Calculated properties

[DFT-HSE06] Cd2HgS3 (Cmc2_1, no. 36), S self-interstitial (S_i) (remark: further charges may be stable): (0/+2) defect level above the top of the valence band = 0.58 eV, (0/+2) defect level below the bottom of the conduction band = 1.03 eV
[DFT-r2SCAN] SnPtSc (P-62c, no. 190), (11-22) facet, top layer half a layer of Pt, then Pt and Sn: work function φ = 4.44 eV
[DFT-r2SCAN] Sn2Zn2AsP3 (C2, no. 5), (110) facet, top layer half a layer of Zn, then P, from the bulk band edges: ionization potential (IP) = 5.16 eV
[r2SCAN+rVV10] YRbS2 (R-3m, no. 166), (0001) facet, top layer half a layer of Rb, then S: specific surface energy = 0.65 J/m2
[r2SCAN+rVV10 with HSE06 band edges] 2H-tungsten(IV) selenide, Se-on-W antisite defect (SeW): (−1/0) defect level above the top of the valence band = 0.84 eV, (−1/0) defect level below the bottom of the conduction band = 0.66 eV, (−2/−1) defect level above the top of the valence band = 1.46 eV, (−2/−1) defect level below the bottom of the conduction band = 0.04 eV
[DFT-r2SCAN] AuAsO4 (C2/c, no. 15), (11-1) facet, top layer O (out of AsO2), then AsO (out of AsO2) and O, from the bulk band edges: CBM depth below vacuum = 5.62 eV
[DFT-HSE06] Ba6SrZrB6O18 (R-3, no. 148), (02-21) facet, top layer B, then O, from the bulk band edges: CBM depth below vacuum = 0.04 eV
[r2SCAN with HSE06 band edges] Na2LuMoO8P (Ibca, no. 73), O self-interstitial (O_i): unpaired-electron count n_unp at a net charge of +2 = 0.00, unpaired-electron count n_unp at a net charge of +1 = 1, unpaired-electron count n_unp at a net charge of 0 = 0.00, unpaired-electron count n_unp at a net charge of -1 = 1, unpaired-electron count n_unp at a net charge of -2 = 0.00